Al8As3Sb5 (R3m), pressure: 4 GPa; GGA-PBEsol; volume: 25 Å³ per atom
CoPd4In (Cmmm); PET-OMat-S (machine-learned potential); volume: 15 Å³ per atom
yttrium hexaboride (Pm-3m), +2% isotropic strain within the (110) plane; LAK; volume: 10 Å³ per atom
tin ditelluride (I4/mcm); r2SCAN-L; volume: 32 Å³ per atom